With vdW-DF2, we obtain for monoclinic AsSeCl [P21/m, monoclinic] an optical extinction coefficient at a wavelength of 193 nm of 1.339.